Simulation summary

Compound  Space group  System  Method  Remark  Result
4H-silicon carbide  -  N atom occupying a C lattice site neighboring a C antisite on the Si site, 4H polytype, charge -1, on the Si site with 4 C at 1.88 to 1.89 Å and the C site with 4 Si at 1.88 to 1.90 Å, atom: C with 3 C at 1.61 to 1.62 Å, part of the defect  r2SCAN  -  ground-state partial charge on carbon from Bader analysis -0.30 e
iridium  Fm3̄m, no. 225  decohesion at a (111) layer of interstitial carbon atoms, 3.91 C atoms/nm² (1 per 4 primitive surface cells), charge-neutral supercell, cleaved between atomic layers 2.22 Å apart, C on the relaxed cleavage surface  r2SCAN  -  net Bader charge of carbon -0.43 e; minimum C-Ir distance 1.938 Å; z(C) − z(topmost host atom) 1.07 Å
pristine Si₀.₅Ge₀.₅(100) with buckled dimers in a p(2×2) arrangement  -  C atom (bonded to 2 H, C and S) of intact adsorbed EtSH, adsorbed at a surface density of 0.82 × 10¹⁴ per cm²  r²SCAN on r²SCAN+rVV10 geometries  one random arrangement of the alloy; less sure, as electrons probably drifted into a level that the hole pulls down  C Bader charge (core-hole state, incl. hole charge) -1.08 e; screening electrons gained by the adsorbate with the core hole (Bader count, which overstates charge transfer) 0.34
F–Si(100)(2×1) with one Si–F bond per dimer atom  -  C atom (in C9H17N2Zr; bonded to 3 H and N; one of 4 alike) of reacted ZrCp(NMe2)3 (split into C9H17FN2Zr (with F from the slab, on F) and C2H6N (on Si)), adsorbed at a surface density of 0.85 × 10¹⁴ per cm²  r²SCAN on r²SCAN+rVV10 geometries  other products may be lower  Bader effective charge of carbon in the ground state 0.47 e; C Bader charge (core-hole state, incl. hole charge) -0.71 e; screening electrons gained by the adsorbate with the core hole (Bader count, which overstates charge transfer) 0.11; difference between the highest and lowest initial-state C 1s shifts of like atoms 0.32 eV
uncovered (111) face of rhodium  -  C atom (bonded to 2 H, N and C; one of 2 alike) of intact adsorbed HNEt2, adsorbed at a surface density of 1.01 × 10¹⁴ per cm²  r²SCAN on r²SCAN+rVV10 geometries  -  Bader effective charge of carbon in the ground state 0.31 e; C Bader charge (core-hole state, incl. hole charge) -0.78 e; screening electrons gained by the adsorbate with the core hole (Bader count, which overstates charge transfer) 0.41
bare anatase TiO2(101)  -  C atom (in C3H7O; bonded to H, O and 2 C) of the adsorbed product of the step Ti(OiPr)4 → Ti(OiPr)3* + OiPr*, coverage 0.86 per nm²  r²SCAN on r²SCAN+rVV10 geometries  the product may have lower forms  Bader effective charge of carbon in the ground state 0.54 e; C Bader charge (core-hole state, incl. hole charge) -0.56 e; screening electrons gained by the adsorbate with the core hole (Bader count, which overstates charge transfer) 0.23
uncovered (111) face of aluminum  -  C atom (bonded to H, 2 C and Hf; one of 5 alike) of intact adsorbed HfCp(NMe2)3, adsorbed at a surface density of 0.91 × 10¹⁴ per cm²  r²SCAN on r²SCAN+rVV10 geometries  -  Bader effective charge of carbon in the ground state -0.21 e; difference between the highest and lowest initial-state C 1s shifts of like atoms 0.23 eV
clean (100) facet of the cubic polymorph of TaN (distorted structure)  -  C atom (bonded to O and W; one of 4 alike) of intact adsorbed W(CO)6, adsorbed at a surface density of 0.65 × 10¹⁴ per cm²  r²SCAN on r²SCAN+rVV10 geometries  the thin slab distorts; the surface is metastable, as it has a lower form; a lower magnetic state wasn't used  Bader effective charge of carbon in the ground state 0.86 e; C Bader charge (core-hole state, incl. hole charge) 0.21 e; screening electrons gained by the adsorbate with the core hole (Bader count, which overstates charge transfer) 0.96; difference between the highest and lowest initial-state C 1s shifts of like atoms 0.13 eV
hydroxylated m-HfO₂(1̄11) with terminal and bridging OH coverages of 2.3 and 2.3 nm⁻²  -  C atom (in C8H18HfO2; bonded to O and 3 C; one of 2 alike) of the adsorbed product of the step O-H* + O-Hf(OtBu)3* → (O)2Hf(OtBu)2* + tBuOH (earlier: Hf(OtBu)4 binds at O-H and loses OtBu as tBuOH), adsorbed at a surface density of 0.76 × 10¹⁴ per cm²  r²SCAN on r²SCAN+rVV10 geometries  the product may have lower forms  Bader effective charge of carbon in the ground state 0.52 e; C Bader charge (core-hole state, incl. hole charge) -0.57 e; screening electrons gained by the adsorbate with the core hole (Bader count, which overstates charge transfer) 0.17
bare (0001) face of beta-Si₃N₄  -  C atom (in C2H8NSi; bonded to 3 H and N; one of 2 alike) of reacted SiH3(NMe2) (split into C2H8NSi (on N and Si) and H (on Si)), adsorbed at a surface density of 0.67 × 10¹⁴ per cm²  r²SCAN on r²SCAN+rVV10 geometries  the surface is metastable, as it has a lower form; other products may be lower  Bader effective charge of carbon in the ground state 0.21 e; C Bader charge (core-hole state, incl. hole charge) -0.81 e; screening electrons gained by the adsorbate with the core hole (Bader count, which overstates charge transfer) 0.16; difference between the highest and lowest initial-state C 1s shifts of like atoms 0.21 eV
uncovered (0001) face of cobalt  -  C atom (bonded to 2 H and C, and to 2 Co of the surface) of intact adsorbed AlEt3, adsorbed at a surface density of 1.19 × 10¹⁴ per cm²  r²SCAN on r²SCAN+rVV10 geometries  partly dissociated, with a bond stretched by over 18%; at best metastable, as a reacted form is lower  Bader effective charge of carbon in the ground state -0.42 e; C Bader charge (core-hole state, incl. hole charge) -1.13 e; screening electrons gained by the adsorbate with the core hole (Bader count, which overstates charge transfer) 0.71
clean NiSi(010) (Pnma setting, b the shortest axis)  -  C atom (bonded to 3 C and N; C-C 1.52 to 1.53 Å, C-N 1.53 Å) of intact adsorbed SiH2(NHtBu)2, adsorbed at a surface density of 0.44 × 10¹⁴ per cm²  r²SCAN on r²SCAN+rVV10 geometries  the thin slab distorts; the surface is metastable, as it has a lower form  Bader effective charge of carbon in the ground state 0.31 e; C Bader charge (core-hole state, incl. hole charge) -0.73 e; screening electrons gained by the adsorbate with the core hole (Bader count, which overstates charge transfer) 0.44
Ru(0001), with a full layer of H in fcc hollows  -  C atom (bonded to H and C, and to 2 Ru of the surface) of intact adsorbed C2H2, coverage 0.99 per nm²  r²SCAN on r²SCAN+rVV10 geometries  at best metastable, as a reacted form is lower; a bond of the surface opens  Bader effective charge of carbon in the ground state -0.18 e; C Bader charge (core-hole state, incl. hole charge) -1.13 e; screening electrons gained by the adsorbate with the core hole (Bader count, which overstates charge transfer) 0.96
uncovered (110) face of tungsten  -  C atom (in C8H10O2Ru; bonded to 2 H, C and Ru; one of 2 alike) of the adsorbed product of the step Ru(dmbd)(CO)3 → Ru(dmbd)(CO)2* + CO* (dmbd = 2,3-dimethylbutadiene), adsorbed at a surface density of 0.88 × 10¹⁴ per cm²  r²SCAN on r²SCAN+rVV10 geometries  the product may have lower forms  Bader effective charge of carbon in the ground state -0.14 e; difference between the highest and lowest initial-state C 1s shifts of like atoms 0.09 eV
bare hexagonal La2O3(0001)  -  C atom (in C4F3; bonded to 2 C and F) of reacted hexafluorobutadiene (split into 3 × F (on La) and C4F3 (on La and O)), coverage 0.83 per nm²  r²SCAN on r²SCAN+rVV10 geometries  other products may be lower; a little less sure, as it converged slowly  C Bader charge (core-hole state, incl. hole charge) -0.50 e; screening electrons gained by the adsorbate with the core hole (Bader count, which overstates charge transfer) 0.33
bixbyite (Ia-3) In₂O₃ with a hydroxylated (111) face carrying bridging OH at an areal density of 3.4 nm⁻²  -  C atom (in C9H17N2Zr; bonded to 3 H and N; 1.8 Å above the adsorbate-free surface's top heavy atom; one of 3 alike) of the adsorbed product of the step O-H* + ZrCp(NMe2)3 → O-Zr(C5H5)(NMe2)2* + HNMe2, adsorbed at a surface density of 0.56 × 10¹⁴ per cm²  r²SCAN on r²SCAN+rVV10 geometries  the product may have lower forms  Bader effective charge of carbon in the ground state 0.31 e; C Bader charge (core-hole state, incl. hole charge) -0.77 e; screening electrons gained by the adsorbate with the core hole (Bader count, which overstates charge transfer) 0.17